Simulation summary

| Compound | Space group | Functional | Remark | ΔE<sub>f</sub> [eV per atom] |
|---|---|---|---|---|
| YSc<sub>4</sub>InN<sub>6</sub> | P3m1 | DFT (PBEsol) | - | -1.6 |
| In<sub>2</sub>BN<sub>2</sub>As | P3m1 | DFT (PBEsol) | - | 0.1 |
| ScPtGa | P-6m2 | DFT (PBEsol) | - | -1.0 |
| Li<sub>3</sub>CrMo<sub>2</sub>O<sub>6</sub> | C2/m | SOGGA11 | not the ground state; doubtful | -1.7 |